G₀W₀@r²SCAN + r²SCAN relaxation energies run on wurtzite beryllia (P63mc, hexagonal), P interstitial defect (P(i)) (remark: a lower state may be missing; the host's gap may be too narrow; not converged with the cell's size; not checked against measurements) finished: trap level Et − Ev (1+/0) = 5.21 eV, trap level Et − Ev (0/1−) = 6.54 eV
r2SCAN meta-GGA run on beta-silicon nitride, P-on-N substitution (P(N)), on the N site with 3 Si neighbours at a mean 1.73 Å, net spin 1 μB at charge +1 and 0 μB at charge 0, in a metastable form at charge 0 (remark: one charge is never the lowest (negative U); this method missed its lab check) finished: trap level Et − Ev (1+/0) = 1.46 eV, trap depth Ec − Et (1+/0) = 3.53 eV
HSE06 hybrid DFT run on monoclinic hafnium dioxide (P21/c, monoclinic), Sn-vacancy pair (Sn(Hf)–V(O)), in its lowest form at each charge (remark: its two charges lie on unlike sites or axes; not checked against measurements) finished: trap level Et − Ev (2+/0) = 3.04 eV, pressure dependence of the (+2/0) level above EV, d(ET − EV)/dP = 0 meV/GPa, pressure coefficient of the energy separation from the (+2/0) level up to the CBM = 0 meV/GPa
DD-RSH-CAM run on InAl7N8 (Cm, monoclinic), Er-on-Al substitution (Er(Al)), an ordered alloy, on the 2a site with 4 N neighbours at a mean 1.91 Å (remark: 4f levels left out) finished: trap level Et − Ev (1+/0) = 0.49 eV, trap depth Ec − Et (1+/0) = 4.73 eV
DD-RSH-CAM run on α-aluminium oxide, Be-on-Al substitution (Be(Al)) (remark: a charge may not be stable; the carriers may be the host's own; the host's gap may be too wide; this method missed its lab check) finished: trap level Et − Ev (1+/0) = 1.87 eV, trap depth Ec − Et (1+/0) = 8.11 eV
HSE06 hybrid DFT run on Se substituting for N in free-standing single-layer h-BN (remark: such values missed their lab check) finished: trap level Et − Ev (1+/0) = 3.09 eV, charge-state transition energy E(+1/0) on the absolute vacuum scale = -3.47 eV, trap level Et − Ev (0/1−) = 4.50 eV, charge-state transition energy E(0/-1) on the absolute vacuum scale = -2.07 eV
HSE06 hybrid DFT run on ZrO2 (P42/nmc), H on O's site (remark: the carriers may be the host's own; the host's gap may be too narrow; this method missed its lab check) finished: trap level Et − Ev (3+/1+) = 3.36 eV, trap depth Ec − Et (3+/1+) = 2.38 eV, trap level Et − Ev (1+/1−) = 5.12 eV, trap depth Ec − Et (1+/1−) = 0.62 eV
HSE06 hybrid DFT run on GaAl7N8 (Cm, monoclinic), Ta-on-Ga substitution (Ta(Ga)), an ordered alloy (remark: spin-orbit coupling matters here, and is left out; less sure for a partly filled d or f shell; the host's gap may be too narrow) finished: trap level Et − Ev (2+/1+) = 3.29 eV, trap depth Ec − Et (2+/1+) = 1.94 eV, trap level Et − Ev (1+/0) = 3.99 eV, trap depth Ec − Et (1+/0) = 1.24 eV, trap level Et − Ev (0/1−) = 5.10 eV, trap depth Ec − Et (0/1−) = 0.13 eV
DD-r²SCAN run on wurtzite GaN (P63mc), Hg on Ga's site, net spin 2 μB at charge +1 and 1 μB at charge 0 finished: trap level Et − Ev (1+/0) = 0.46 eV, trap depth Ec − Et (1+/0) = 3.23 eV
DD-RSH-CAM run on wurtzite cadmium(II) sulfide, W-on-Cd substitution (W(Cd)) (remark: spin-orbit coupling matters here, and is left out; less sure for a partly filled d or f shell; a charge may not be stable) finished: trap level Et − Ev (4+/3+) = 0.11 eV, trap depth Ec − Et (4+/3+) = 2.70 eV
DD-RSH-CAM run on 3C-silicon carbide, Cu-on-Si substitution (Cu(Si)) (remark: less sure for a partly filled d or f shell; this method missed its lab check) finished: trap level Et − Ev (1+/0) = 0.29 eV, trap depth Ec − Et (1+/0) = 2.16 eV, trap level Et − Ev (0/1−) = 1.31 eV, trap depth Ec − Et (0/1−) = 1.14 eV, trap level Et − Ev (1−/2−) = 1.79 eV, trap depth Ec − Et (1−/2−) = 0.65 eV
r2SCAN meta-GGA run on HfSiO4 (I41/amd), vacancy of O, in its lowest form at each charge (remark: the spin is unsure; not checked against measurements) finished: trap level Et − Ev (0/2−) = 5.45 eV, pressure dependence of the (0/-2) level above EV, d(ET − EV)/dP = 14 meV/GPa, pressure coefficient of the energy separation from the (0/-2) level up to the CBM = 11 meV/GPa
HSE06 hybrid DFT run on 2% biaxially compressed free-standing ML 2H-MoS2 containing one Cl_S defect (remark: such values missed their lab check) finished: trap level Et − Ev (1+/0) = 1.43 eV, trap depth Ec − Et (1+/0) = 1.07 eV, charge-state transition energy E(+1/0) on the absolute vacuum scale = -4.85 eV, trap level Et − Ev (0/1−) = 2.37 eV, trap depth Ec − Et (0/1−) = 0.13 eV, charge-state transition energy E(0/-1) on the absolute vacuum scale = -3.91 eV
r²SCAN+rVV10 with HSE06 band edges + a hydrogenic model with r²SCAN's band mass run on 2H-molybdenum diselenide, F interstitial defect (F(i)) (remark: a lower state may be missing) finished: trap level Et − Ev (0/1−) = 0.08 eV, trap depth Ec − Et (0/1−) = 1.31 eV
DD-RSH-CAM run on InP (indium(III) phosphide), B interstitial defect (B(i)) (remark: a lower state may be missing; this method missed its lab check) finished: trap level Et − Ev (3+/1+) = 0.44 eV, trap depth Ec − Et (3+/1+) = 1.01 eV, trap level Et − Ev (1+/0) = 1.44 eV, trap depth Ec − Et (1+/0) = 0.02 eV
rev-vdW-DF2 run on Ti adatom, Se side, on free-standing monolayer Janus 2H-WSSe (remark: the same atoms are lower as another defect; such values missed their lab check) finished: trap level Et − Ev (1+/0) = 0.72 eV, trap depth Ec − Et (1+/0) = 1.02 eV, charge-state transition energy E(+1/0) on the absolute vacuum scale = -4.92 eV, trap level Et − Ev (0/1−) = 1.76 eV, trap depth Ec − Et (0/1−) = -0.01 eV, charge-state transition energy E(0/-1) on the absolute vacuum scale = -3.88 eV
r2SCAN meta-GGA run on InGaZnO4 (IGZO) (P2/m, monoclinic), Se-on-O substitution (Se(O)), with its cations ordered, on the O site with 1 Ga + 3 In neighbours at a mean 2.15 Å, net spin 0 μB at charge +4 and 1 μB at charge +3 (remark: it has rearranged away from the named sites; one charge is never the lowest (negative U); an unsure charge correction; this method missed its lab check) finished: trap level Et − Ev (4+/3+) = 0.58 eV, trap depth Ec − Et (4+/3+) = 1.21 eV
DD-RSH-CAM run on Si (silicon), substitutional Ca impurity (Ca(Si)) (remark: a charge may not be stable; not converged with the cell's size) finished: trap level Et − Ev (1+/0) = 0.43 eV, trap depth Ec − Et (1+/0) = 0.66 eV, trap level Et − Ev (0/1−) = 0.59 eV, trap depth Ec − Et (0/1−) = 0.50 eV, trap level Et − Ev (1−/2−) = 0.90 eV, trap depth Ec − Et (1−/2−) = 0.19 eV
r²SCAN+rVV10 run on Cr_W defect in a free-standing 2H-WSe2 monolayer (remark: such values missed their lab check) finished: trap level Et − Ev (0/1−) = 1.42 eV, trap depth Ec − Et (0/1−) = 0.28 eV, charge-state transition energy E(0/-1) on the absolute vacuum scale = -3.93 eV, trap level Et − Ev (1−/2−) = 2.36 eV, trap depth Ec − Et (1−/2−) = -0.66 eV, charge-state transition energy E(-1/-2) on the absolute vacuum scale = -2.99 eV
r²SCAN+rVV10 with spin–orbit coupling run on tin adatom on a free-standing trigonal-prismatic (2H) MoTe2 monolayer (remark: such values missed their lab check) finished: trap level Et − Ev (0/1−) = 1.31 eV, trap depth Ec − Et (0/1−) = -0.27 eV, charge-state transition energy E(0/-1) on the absolute vacuum scale = -3.63 eV
HSE06 hybrid DFT run on one N atom replacing one O atom in a-Ga2O3, at an O site originally bonded to Ga at 1.83 Å, Ga at 1.91 Å, Ga at 1.92 Å (remark: a learned potential made the glass; not checked against measurements, and a related check on crystals missed; one site in one model) finished: trap level Et − Ev (1+/1−) = 1.68 eV
DD-RSH-CAM run on cubic diamond (carbon), substitutional Al impurity (Al(C)) (remark: this method missed its lab check) finished: trap level Et − Ev (1+/0) = 0.35 eV, trap depth Ec − Et (1+/0) = 5.21 eV, trap level Et − Ev (0/1−) = 1.11 eV, trap depth Ec − Et (0/1−) = 4.44 eV
HSE06 hybrid DFT run on zinc-blende GeSi (F-43m, cubic), Li-on-Si substitution (Li(Si)) (remark: may be too deep; a charge may not be stable) finished: trap level Et − Ev (2−/3−) = 1.02 eV, trap depth Ec − Et (2−/3−) = 0.08 eV
HISS run on alpha-quartz SiO2 (P3221), Cd on Si's site, net spin 4 μB at charge +2 and 3 μB at charge +1, in a metastable form at charge +1 (remark: the same atoms are lower as another defect; the spin is unsure; this method missed its lab check) finished: trap level Et − Ev (2+/1+) = 0.75 eV, trap depth Ec − Et (2+/1+) = 8.23 eV